DFT results

At the HSEsol level, the $\mathrm{F_{O}}$–$\mathrm{V_{Al}}$ pair in α-alumina (R$\bar{3}$c, No. 167) (lowest-energy configuration for each charge state) (remark: the supercell may bias an open shell's anisotropy; not checked against measurements) shows a dE_f/dε for biaxial strain in the (001) plane, tension positive, q = 0 of -60 meV/%, a rate of change of the formation energy with uniaxial-stress tensile strain along [100], q = 0, lowest value over orientations of -39 meV/% and a strain sensitivity of the defect formation energy under [100] uniaxial tensile stress, signed maximum over orientations (q = 0) of -3 meV/%.
At the r2SCAN level, a freestanding 0.77-nm-thick (100)-oriented thin film of iridium (Fm$\bar{3}$m, No. 225) (thickness: 4 atomic layers, adsorbate: O (ordered, top side only), coverage: 6.7 atoms/nm²) (remark: this method missed its lab check on elements' work functions) shows an average work function of the top and bottom surfaces of 5.98 eV.
According to HSE06 on r2SCAN+rVV10 geometries, magnesium- and titanium-codoped wurtzite GaN, with 12.5% and 12.5% of cation sites occupied, respectively (zero stress, one Ga$_{36}$Mg$_{6}$Ti$_{6}$N$_{48}$ SQS supercell, coherent switching path through the planar layered-hexagonal structure) has a theoretical bandgap (at the transition state) of 2.59 eV.
According to harmonic transition-state theory on r2SCAN+rVV10//rev-vdW-DF2, the elementary step SiCl₂CH₃* → SiClCH₃* + Cl* at the Co/Si-terminated (100) surface of CoSi (remark: the same calculation in rev-vdW-DF2 missed its lab check on barriers; the slab's lower magnetic state isn't used) has a lg(k$_{fwd}$/s⁻¹) at 200 °C of 11.9, a lg(k$_{fwd}$/s⁻¹) at 300 °C of 12.1, a lg(k$_{fwd}$/s⁻¹) at 400 °C of 12.3 and a log10 of the reverse rate constant in s⁻¹ at 300 °C, per site at unit coverages of 11.2.
According to r2SCAN, zinc- and zirconium-codoped wurtzite GaN, with 16.7% and 16.7% of cation sites occupied, respectively (fully relaxed, single Ga$_{32}$Zn$_{8}$Zr$_{8}$N$_{48}$ SQS, single domain) (remark: not checked against measurements) has a piezoelectric stress constant e33 of 1.66 C/m2, a piezoelectric stress constant e31 of -0.49 C/m2, a piezoelectric stress constant e15 of -0.26 C/m2 and an effective piezoelectric stress coefficient e$_{31}$,f of a clamped film of -1.19 C/m2.
At the ωB97M-V/C-PCM//B3LYP-D4 level, the aqueous cleavage of the Si-O bond of SiF3-OSi(CH3)3 (a cluster model of a silylated oxide or low-k film) by H3PO4 (3 additional explicit H₂O, etchant at 1 mol L⁻¹, associative reaction path) (remark: this method missed its lab check; in ωB97M-V/SMD it lies below a neighboring minimum, so is no barrier from that side) shows a free energy of the H-transfer transition state TS3 relative to the isolated reactants at 25 °C of 28.5 kJ/mol.
At the ωB97M-V//ωB97X-D3(BJ) level, the exchange reaction MoO$_{2}$Cl$_{2}$(g) + SiH$_{2}$Cl$_{2}$(g) → MoH(O)$_{2}$Cl(g) + SiHCl$_{3}$(g) (remark: not checked against measurements) shows an activation enthalpy at 298 K relative to the separated reactants on the singlet surface of 102.5 kJ/mol.
At the rev-vdW-DF2 level, NO on tetragonal WSi$_{2}$(112) with Si termination (remark: this method missed its lab check; the surface itself rearranges) shows an adsorption energy E$_{ads}$ (negative = bound) of -2.66 eV and an E$_{form}$ (ref. NH$_{3}$(g), H$_{2}$O(g), H$_{2}$(g)) of 1.55 eV.